Simulation summary

Measurements on BAs (F-43m) find a bulk modulus of 148 GPa (cubic). According to revTPSS, cubic BAs (No. 216) has a B_0 of 140 GPa.